Compound & Space group & Theory & Result \\
\hline
IrMg & No. 221 & r²SCAN & mean atomic volume 15 Å³ per atom \\
ScAlSi & I41md & r²SCAN & calculated density 3.01 g/cm^3; energy above the convex hull of competing phases 169 meV per atom; cohesive energy 4.55 eV atom⁻¹; electronic DOS g(EF) 0.12 per eV per atom \\